Formula; Case; Functional; Remark; Ge-F Wiberg bond order (bond to the leaving group); IAO charge on the central Ge atom [e]; IAO atomic charge on the departing F atom [e]
third transition state in the aqueous cleavage of the Ge-F bond of Ge(OH)3-F by H2O2 (keeping its O-O bond); "3 further explicit waters, etchant at 1 mol/L, associative path; at this point: Ge-F breaks and 2 H transfers"; ωB97M-V/SMD//B3LYP-D4; -; 0.14; 1.76; -0.59
second transition state in the aqueous cleavage of the Ge-F bond of Ge(OH)3-F by OH⁻; "3 further explicit waters, etchant at 1 mol/L, associative path; at this point: Ge-F breaks"; ωB97M-V/SMD//B3LYP-D4; -; 0.17; 1.74; -0.68
second transition state in the aqueous cleavage of the Ge-F bond of [GeF4-F]⁻ by OH⁻; "3 further explicit waters, etchant at 1 mol/L, associative path; at this point: Ge-F breaks"; ωB97M-V/SMD//B3LYP-D4; continuum solvation is poor at so high a charge; 0.07; 1.87; -0.67
the second transition state in the aqueous cleavage of the Ge-F bond of Ge(OH)3-F by acid hydrolysis with H3O⁺; "3 further explicit waters, etchant at 1 mol/L, associative path; at this point: Ge-F breaks and 2 H transfers"; ωB97M-V/SMD//B3LYP-D4; -; 0.20; 1.78; -0.57